DFT results

When Mg2Dy15I16Cl31(201) surface (P1) is calculated with r2SCAN+rVV10, the surface energy is 0.09 J/m2.
When Si16O31 (C2) is calculated with HSE06, the calculated band gap is 6.63 eV.
We ran r2SCAN on V15TaIrIn15O64 (P1) and found that its magnetic moment is 0.00 μB/atom.
We ran r2SCAN on LiTl8YCu6F24 (Pm-3) and found that its formation energy is -2.21 eV/atom.